{"formula": "low-density a-InGaZnO4 (ρ = 5.53 g/cm³)", "case": "O atom (bonded to 1 In and 2 Ga; 3.61 Å from the defect) at interstitial H (charge +1; as a hydroxyl; nearest metals Zn at 2.4 Å, Ga at 2.5 Å, Ga at 2.5 Å, In at 2.6 Å and In at 3.0 Å)", "xc": "r²SCAN", "remark": "not checked against measurements; a learned potential made the glass; without the cell's charged background, about 0.2 eV higher per unit of positive charge; with the core hole its sign may differ", "initial-state O 1s binding-energy shift (relative to its element's mean in the defect-free film) [eV]": 0.64, "initial-state O 1s binding-energy shift (relative to the same atom without the defect) [eV]": 0.16}
{"formula": "amorphous mixed oxide of indium, gallium and zinc in the atomic proportions 2:1:2", "case": "O atom (bonded to 1 In and 3 Zn; 3.80 Å from the defect) at interstitial H (charge +1; as a hydroxyl; nearest metals Ga at 2.4 Å, In at 2.4 Å, In at 2.7 Å, Zn at 2.8 Å and Zn at 3.0 Å)", "xc": "r²SCAN", "remark": "not checked against measurements; a learned potential made the glass; without the cell's charged background, about 0.2 eV higher per unit of positive charge; with the core hole its sign may differ", "initial-state O 1s binding-energy shift (relative to its element's mean in the defect-free film) [eV]": -0.35, "initial-state O 1s binding-energy shift (relative to the same atom without the defect) [eV]": 0.07}
{"formula": "amorphous In-Ga-Zn oxide (In:Ga:Zn = 1:1:2)", "case": "O atom (bonded to 2 In and 1 Ga; 2.68 Å from the defect) at an O vacancy holding one H (charge -1; as H on metal; the missing O was bonded to 1 In, 1 Ga and 2 Zn; nearest metals Zn at 2.1 Å, In at 2.3 Å, Zn at 2.3 Å, Ga at 2.5 Å and Ga at 3.4 Å)", "xc": "r²SCAN", "remark": "not checked against measurements; a learned potential made the glass; metals trap two of the electrons, and in HSE06 such forms are almost never as stable as charge +1; includes a lasting rearrangement of the glass; without the cell's charged background, about 0.2 eV higher per unit of positive charge; with the core hole its sign may differ", "initial-state O 1s binding-energy shift (relative to its element's mean in the defect-free film) [eV]": -0.16, "initial-state O 1s binding-energy shift (relative to the same atom without the defect) [eV]": -0.25}
{"formula": "amorphous mixed oxide of indium, gallium and zinc in the atomic proportions 1:1:4", "case": "O atom (bonded to 1 In and 2 Ga; 2.99 Å from the defect) at interstitial H (charge -1; as a hydroxyl; nearest metals Ga at 2.5 Å, In at 2.5 Å, In at 2.6 Å, In at 2.7 Å and Zn at 2.8 Å)", "xc": "r²SCAN", "remark": "not checked against measurements; a learned potential made the glass; it may ionize in a larger cell; metals trap two of the electrons, and in HSE06 such forms are almost never as stable as charge +1; includes a lasting rearrangement of the glass; without the cell's charged background, about 0.2 eV higher per unit of positive charge; with the core hole its sign may differ", "initial-state O 1s binding-energy shift (relative to its element's mean in the defect-free film) [eV]": 0.28, "initial-state O 1s binding-energy shift (relative to the same atom without the defect) [eV]": 0.02}
{"formula": "amorphous mixed oxide of indium, gallium and zinc in the atomic proportions 2:3:1", "case": "O atom (bonded to 1 In and 2 Ga; 3.19 Å from the defect) at an O vacancy (charge 0; the missing O was bonded to 1 In and 2 Ga; nearest metals Ga at 1.4 Å, Ga at 1.7 Å, In at 2.3 Å, Ga at 3.5 Å and Zn at 3.6 Å)", "xc": "r²SCAN", "remark": "not checked against measurements; a learned potential made the glass; with the core hole its sign may differ", "initial-state O 1s binding-energy shift (relative to its element's mean in the defect-free film) [eV]": -0.27, "initial-state O 1s binding-energy shift (relative to the same atom without the defect) [eV]": -0.21}
{"formula": "a-In-Zn-O (cation ratio In:Zn = 1:3)", "case": "O atom (bonded to 4 Zn; 2.72 Å from the defect) at interstitial H (charge -1; as H on metal; nearest metals Zn at 1.7 Å, Zn at 1.7 Å, Zn at 2.5 Å, Zn at 2.7 Å and Zn at 2.8 Å)", "xc": "r²SCAN", "remark": "not checked against measurements; a learned potential made the glass; usually not the lowest form at this charge; without the cell's charged background, about 0.2 eV higher per unit of positive charge; with the core hole its sign may differ", "initial-state O 1s binding-energy shift (relative to its element's mean in the defect-free film) [eV]": -0.54, "initial-state O 1s binding-energy shift (relative to the same atom without the defect) [eV]": -0.07}
{"formula": "amorphous mixed oxide of indium, gallium and zinc in the atomic proportions 1:3:2", "case": "O atom (bonded to 1 In and 2 Ga; 2.12 Å from the defect) at interstitial H (charge +1; as a hydroxyl; nearest metals Zn at 2.4 Å, In at 2.5 Å, In at 2.8 Å, Ga at 2.9 Å and Zn at 2.9 Å)", "xc": "r²SCAN", "remark": "not checked against measurements; a learned potential made the glass; without the cell's charged background, about 0.2 eV higher per unit of positive charge; with the core hole its sign may differ", "initial-state O 1s binding-energy shift (relative to its element's mean in the defect-free film) [eV]": -0.12, "initial-state O 1s binding-energy shift (relative to the same atom without the defect) [eV]": 0.04}
{"formula": "amorphous mixed oxide of indium, gallium and zinc in the atomic proportions 10:1:1", "case": "O atom (bonded to 3 In and 1 Zn; 3.79 Å from the defect) at an O vacancy (charge +2; the missing O was bonded to 2 In and 1 Zn; nearest metals In at 2.1 Å, Zn at 2.2 Å, In at 2.6 Å, In at 3.3 Å and In at 3.4 Å)", "xc": "r²SCAN", "remark": "not checked against measurements; a learned potential made the glass; without the cell's charged background, about 0.2 eV higher per unit of positive charge; with the core hole its sign may differ", "initial-state O 1s binding-energy shift (relative to its element's mean in the defect-free film) [eV]": -0.32, "initial-state O 1s binding-energy shift (relative to the same atom without the defect) [eV]": -0.02}
{"formula": "a-In-Ga-O (cation ratio In:Ga = 1:2)", "case": "O atom (bonded to 1 In and 2 Ga; 3.07 Å from the defect) at an O vacancy holding two H (charge 0; as two H on metals; the missing O was bonded to 4 Ga; nearest metals Ga at 1.6 Å, Ga at 2.1 Å, Ga at 2.3 Å, Ga at 2.3 Å and Ga at 3.2 Å)", "xc": "r²SCAN", "remark": "not checked against measurements; a learned potential made the glass; with the core hole its sign may differ", "initial-state O 1s binding-energy shift (relative to its element's mean in the defect-free film) [eV]": -0.05, "initial-state O 1s binding-energy shift (relative to the same atom without the defect) [eV]": -0.20}
{"formula": "amorphous In-Ga-Zn oxide (In:Ga:Zn = 2:1:1)", "case": "O atom (bonded to 2 In and 1 Ga; 2.83 Å from the defect) at an O vacancy holding one H (charge -1; as H on metal; the missing O was bonded to 1 In and 2 Ga; nearest metals Ga at 1.9 Å, In at 2.0 Å, Ga at 2.7 Å, Zn at 3.1 Å and Zn at 3.3 Å)", "xc": "r²SCAN", "remark": "not checked against measurements; a learned potential made the glass; it may ionize in a larger cell; metals trap two of the electrons, and in HSE06 such forms are almost never as stable as charge +1; without the cell's charged background, about 0.2 eV higher per unit of positive charge; with the core hole its sign may differ", "initial-state O 1s binding-energy shift (relative to its element's mean in the defect-free film) [eV]": 0.23, "initial-state O 1s binding-energy shift (relative to the same atom without the defect) [eV]": -0.08}
{"formula": "am-Ga2O3", "case": "O atom (bonded to 3 Ga; 2.57 Å from the defect) at interstitial H (charge -1; as H on metal; nearest metals Ga at 1.5 Å, Ga at 2.7 Å, Ga at 2.9 Å, Ga at 3.1 Å and Ga at 3.4 Å)", "xc": "r²SCAN", "remark": "not checked against measurements; a learned potential made the glass; usually not the lowest form at this charge; without the cell's charged background, about 0.2 eV higher per unit of positive charge; with the core hole its sign may differ", "initial-state O 1s binding-energy shift (relative to its element's mean in the defect-free film) [eV]": -0.22, "initial-state O 1s binding-energy shift (relative to the same atom without the defect) [eV]": -0.03}
{"formula": "amorphous mixed oxide of indium, gallium and zinc in the atomic proportions 1:2:1", "case": "O atom (bonded to 1 Ga and 2 Zn; 3.11 Å from the defect) at an O vacancy (charge +2; the missing O was bonded to 2 Ga and 1 Zn; nearest metals Zn at 2.2 Å, Ga at 2.3 Å, Ga at 2.6 Å, Zn at 3.3 Å and Zn at 3.5 Å)", "xc": "r²SCAN", "remark": "not checked against measurements; a learned potential made the glass; without the cell's charged background, about 0.2 eV higher per unit of positive charge; with the core hole its sign may differ", "initial-state O 1s binding-energy shift (relative to its element's mean in the defect-free film) [eV]": -0.45, "initial-state O 1s binding-energy shift (relative to the same atom without the defect) [eV]": -0.21}